Computed values

| formula | space group | case | functional | remark | electron affinity [eV] |
|---|---|---|---|---|---|
| Li5CuO4 | P-1 | (100) surface, 13.2 Å film | r2SCAN+D3(BJ) | - | 3.2 |
| SnPt3S8 | P2/m | sheet, 3 layers | r2SCAN+D3(BJ) | - | 4.9 |
| Hf2TiSe4Te2 | C2/m | sheet, 1 layer | HISS | doubtful | 5.0 |
| ordered ReS0.5SeTe0.5 | P-1 | sheet, 1 layer | LDA | - | 4.1 |
| Hg3STe2 | I-4m2 | (100) surface, 6.7 Å film | r2SCAN | - | 4.5 |
| Mo2RuTe4 | P-1 | (001) surface, 14.1 Å film | LAK | - | 4.6 |
| scheelite-type rubidium perrhenate | - | (001) surface, 16.2 Å film | AM05 | - | 3.1 |
| rhombohedral BaBiO3 | R-3 | (11-20) surface, 6.2 Å film | r2SCAN+rVV10 | - | 4.3 |
| Pb3Sn2S2Se3 | R3m | (11-20) surface, 4.2 Å film | r2SCAN | - | 3.2 |
| Pb2CdTe3 | Immm | (001) surface, 13.2 Å film | HISS | - | 3.8 |
| calcium peroxide | - | (001) film, about 14 Å thick, with Mg for the outermost Ca | HISS | - | 2.1 |
| magnesium iodide | R-3m | sheet, 3 layers | optB86b-vdW | - | 2.9 |